First-principles data

With r2SCAN, we obtain for Co3NiP2 (space group Pmc21) a states at the Fermi level per eV per atom of its element (Co 3d) of 0.47, a states at the Fermi level per eV per atom of its element (Ni 3d) of 0.36 and a states at the Fermi level per eV per atom of its element (P 3p) of 0.089.
With r2SCAN+U, we obtain for LiFe2F6 (space group P4_2/mnm, tetragonal) a shear modulus of 39.6 GPa, a Young's modulus of 103 GPa, a Poisson ratio of 0.30, a density of 3.89 g/cm³, a hydrostatic bulk modulus of 88.0 GPa and a universal anisotropy index of 1.1.
Calculations on C26H22N4O6 (space group P-1) with r2SCAN+rVV10 yield an elastic constant (C45) of 3.1 GPa, an elastic constant (C46) of 0.3 GPa and an elastic constant (C56) of -1.3 GPa.
Calculations on Nb12WAl3 (space group Pmmm, orthorhombic) with r2SCAN yield a resistivity times mean free path along worst axis of 18.5 ×10⁻¹⁶ Ω m².